Computed values

compound  space group  system  theory  remark  ²⁷Al isotropic hyperfine coupling constant [MHz]  b(²⁷Al) = (A∥ − A_iso)/2 [MHz]
wurtzite AlN  P63mc, no. 186  Si_Al–B_Al, charge 0, spin 1/2, about C1 symmetry, nucleus: Al with 4 N at 1.88 to 1.93 Å, 2.48 Å from the atom with the most spin  HSE  the isotropic part lacks core polarization  -11.1  5.70
theta-Al2O3  -  N_O–N_O, charge +1, spin 1/2, on the O site with 3 Al at a mean 1.79 Å and the O site with 3 Al at a mean 1.79 Å, about C2h symmetry, nucleus: Al with 3 O at 1.73 to 1.76 Å and 1 N at 1.99 Å, 1.99 Å from the atom with the most spin, mean of 4 alike  PBEsol on HSE06 geometries  this charge is never the stable one; the isotropic part lacks core polarization  46.6  7.08